- cubic indium gallium bromide In3GaBr3 [Pm-3m], Sn dopant on a Ga site, 1 in 4: AM05 (remark: doubtful: it includes the strain energy of another functional's geometry) substitutional energy -0.65 eV
- trigonal Ga3PAs2 [P3m1], Ge dopant on a P site, under +0.5% of biaxial strain in the (0001) plane ({111} on the underlying cubic axes), 1 in 4: MACE-MPA-0 (machine-learned potential) substitutional energy 0.96 eV
- triclinic Mn-Al compound Mn4Al11 [P-1], Mo dopant on a Mn site (site 1 of 2), 1 in 8: DFT (PBE) substitutional energy 0.26 eV
- tetragonal Li-Sc-Ga compound LiSc2Ga2 [P4/mbm], Y dopant on a Sc site, 1 in 12: DFT (PBE) substitutional energy -0.03 eV
- cubic AgRbCsSbCl6 [F-43m], As dopant on a Sb site, 1 in 4: WC (remark: doubtful: it includes the strain energy of another functional's geometry) substitutional energy 0.72 eV
- rutile-type NiF2, S dopant on a F site, under -0.8% of biaxial strain in the (001) plane, 1 in 16: r²SCAN+rVV10 (remark: doubtful: it includes the strain energy of another functional's geometry) substitutional energy 4.73 eV
- BaAl4 [I4/mmm], Zn substituting for Al (5-fold site), 1 in 20: DFT (PBEsol) substitutional energy -0.17 eV
- ThWB4 [Cmmm], Fe substituting for W, 1 in 4: MACE-MPA-0 (machine-learned potential) substitutional energy 0.13 eV